Computed values

Calculations on Pt₃Se₄ (space group C2/m) with r2SCAN+D4 yield a mass density of 10.34 g/cm3, an energy above the convex hull of competing phases of 220 meV/atom and a Fermi-level density of states of 0.13 per eV per atom.

Calculations on antiperovskite La3AlN (space group Pm-3m) with r2SCAN+rVV10 yield a bulk modulus K of 71 GPa.

Calculations on the (001) facet of cobaltite (CoAsS) (non-spin-polarized) with r2SCAN+rVV10 (remark: may be polar) yield a γ_surf of 1.49 J/m^2.

With strained cells' stresses (r2SCAN), we obtain for ordered Mg₀.₄Cd₀.₆Te₀.₂S₀.₈ (space group I4̄m2) a longitudinal elastic modulus (AMSET input) of 77 GPa.

Calculations on Sc₂(SeO₃)₂(SeO₄) (space group P2₁/c) with r2SCAN+rVV10 yield a bulk modulus K of 51 GPa.

Calculations on Hf₃InC₂ MAX phase with r2SCAN yield a modulus of rigidity (G) of 119 GPa and a Young's modulus of elasticity of 286 GPa.

With r2SCAN, we obtain for AgCrF₄ (space group P2₁/c) a mean atomic volume of 12.8 Å³ per atom.

With an independent-particle absorption spectrum (r2SCAN+rVV10, shifted to HSE06's gap), we obtain for Cu2ZnGeTe2S2 (space group P21212) a calculated optical absorption edge minus bandgap of 0.16 eV, a birefringence value (Δn) at λ = 589 nm of 0.837 and an optical constant n at 589 nm of 3.29.

Calculations on Pb₃Tb₁₄Se₂₄ (space group C2) with r2SCAN+rVV10 yield a bulk modulus K of 66 GPa.

Calculations on t-LaVO₄ with r2SCAN yield a lattice thermal conductivity κa at 300 K from r2SCAN BTE calculations of 7.13 W/mK, a lattice thermal conductivity along the b axis at 300 K (BTE, r2SCAN) of 7.13 W/mK, a phonon thermal conductivity along the c axis at 300 K from r2SCAN Boltzmann transport calculations of 9.96 W/mK, a Λ at κ_cum/κL = 0.5 (r2SCAN phonon BTE, 300 K) of 36.6 nm, an isotropic average of the lattice thermal conductivity tensor at 300 K without isotopic disorder (phonon Boltzmann equation, r2SCAN meta-GGA) of 8.08 W/mK and a four-phonon scattering fraction for heat-carrying modes at 300 K from the Boltzmann transport equation with r2SCAN of 7.8 %.

With r2SCAN, we obtain for ZrCoGe (space group Pnma) an electron mean free path–resistivity product λρ_0 of 21.7 10⁻¹⁶ Ω m², a minimum ρλ over the transport axes of 18.9 10⁻¹⁶ Ω m², a resistivity times electron mean free path along the axis where the product is largest of 26.3 10⁻¹⁶ Ω m² and a spin polarization of the current (negative for minority spin) of 0.00 %.

Calculations on parkerite (Ni₃Bi₂S₂) (start: PBEsol) with G₀W₀@PBEsol yield an electron lifetime at 2 eV (G0W0 on PBEsol) of 5.1 fs, a PBEsol+G₀W₀ inelastic mean free path (IMFP) of 2 eV electrons of 1.6 nm, a quasihole lifetime at 2 eV from one-shot GW on top of PBEsol of 5.5 fs, a hole IMFP at 2 eV from PBEsol-based G0W0 of 0.4 nm and a PBEsol+G₀W₀ inelastic mean free path (IMFP) of 5 eV electrons of 1.8 nm.

With r2SCANh, we obtain for Cs3IO5 (space group Cmcm) (remark: without LO-TO splitting) a highest-frequency Γ mode without LO–TO splitting of 764 1/cm.

Calculations on Hg₂SiTe₄ (space group I4̄) with r2SCAN+rVV10 yield a lattice thermal conductivity κa at 300 K from r2SCAN BTE calculations of 1.30 W/mK, a lattice thermal conductivity along the b axis at 300 K (BTE, r2SCAN) of 1.30 W/mK, a phonon thermal conductivity along the c axis at 300 K from r2SCAN Boltzmann transport calculations of 0.88 W/mK, a Λ at κ_cum/κL = 0.5 (r2SCAN phonon BTE, 300 K) of 79.6 nm, an isotropic average of the lattice thermal conductivity tensor at 300 K without isotopic disorder (phonon Boltzmann equation, r2SCAN meta-GGA) of 1.17 W/mK and a four-phonon scattering fraction for heat-carrying modes at 300 K from the Boltzmann transport equation with r2SCAN of 16.3 %.

Calculations on LaTc₂Ge₂ (space group C2/m) with r2SCAN yield a net magnetic moment μ of 0.00 Bohr magnetons per atom.

Calculations on ordered W₀.₅Mo₀.₅O₂ (space group Cmmm) with r2SCAN+U yield a heat of formation of -2.11 eV per atom.